First-principles data

r²SCAN gives MoNiMn2O6 (space group R3) (at p = 2 GPa) (remark: doubtful) a ΔV/V of -1.035 %.